First-principles data

ordered Ba<sub>2</sub>Sb<sub>0.5</sub>As<sub>0.25</sub>P<sub>0.25</sub> (Amm2, orthorhombic) | MACE-MPA-0 (machine-learned potential) | volume 40.5 Å³ per atom